First-principles data

1. Cs2Br3Cl3 (P21/m, No. 11): r²SCAN+rVV10 formation energy from the elements -1.3 eV per atom
2. Cd5Te4Cl2 (P42/nmc): r²SCAN+rVV10 electron density-of-states effective mass 0.13 m₀, minimum directional electron effective mass 0.13 m₀, electron effective mass in the heaviest direction 0.15 m₀, CB to CB+1 separation ΔE at the CBM k-point 0.52 eV, valence-band DOS effective mass 2.03 m₀, hole effective mass in the lightest direction 0.53 m₀
3. cubic TlMnCl3: r²SCAN+rVV10 calculated energy band gap 3.6 eV
4. LaSbTe (P4/nmm): HSE06 with spin-orbit coupling HSE06+SOC band gap 0.00 eV, HSE06 topologically non-trivial gap 0.00 eV
5. Na2CaSiO4 (Pc, No. 7): DFT-PBEsol formation energy from the elements -2.5 eV per atom
6. SnGe4Te5 (R3m, No. 160), temperature: 600, bands: hse06: Boltzmann transport at a constant relaxation time (r²SCAN's bands fitted to HSE06's, with spin-orbit coupling) Seebeck coefficient S at 600 K and zero doping -242 uV/K
7. Sr2LaSbO6 (P21/c, No. 14): DFT-r2SCAN volume 15 A^3/atom
8. Sc2OsPt (Fm-3m, No. 225): DFT-PBEsol smallest principal value of the phonon-limited resistivity tensor at room temperature 4.83 uOhm cm, ratio of the largest to the smallest principal resistivity 1.00, Ziman resistivity ρ_e-ph at T = 77 K 0.74 uOhm cm, temperature coefficient of the phonon-limited resistivity at room temperature 0.37 % per K, Drude relaxation time at room temperature 78.3 fs, plasma frequency (PBEsol) 3.59 eV
9. AgScO2 (P63/mmc, No. 194): DFT-HSE06 calculated smallest direct band-gap energy E_g,dir 4.24 eV
10. LiCa4Al3N6 (C2, No. 5): DFT-r2SCAN formation energy from the elements -1.1 eV per atom
11. inverse perovskite Ti3InN: DFT-r2SCAN largest site-resolved magnetic moment 0.38 μB, J_s 0.00 T, absolute value of the spin polarization at E_F 0.0 %, energy by which FM order is favored over the best competing order -8 meV per magnetic atom
12. CaMgAsI (P3m1, No. 156): HSE06+D3 calculated smallest direct band-gap energy E_g,dir 3.03 eV, ρ 3.90 g/cm³
13. KNaLiP (P-3m1, No. 164): DFT-r2SCAN net magnetic moment μ 0.0 Bohr magnetons per atom
14. V4HO3 (Pm-3m): DFT-r2SCAN largest site-resolved magnetic moment 2.01 μB, J_s 0.00 T, absolute value of the spin polarization at E_F 0.0 %, energy by which FM order is favored over the best competing order -366 meV per magnetic atom
15. MnWO4 (P2/c): DFT-r2SCAN ρ 7.35 g/cm³, energy above the convex hull of competing phases -91 meV atom⁻¹, cohesion energy 6.06 eV per atom [observed: density 7.265 g/cm³ (huebnerite, single crystal, calculated from unit cell)]
16. MgSeS (Pmn21): DFT-HSE06 calculated energy band gap 2.2 eV